DFT results

Q: What does r2SCAN give for AlLiSi2O6 in C2/c?
A: The r2SCAN Boltzmann-transport lattice thermal conductivity κ_l along the best-conducting direction at 300 K is 6.48 W/(m·K).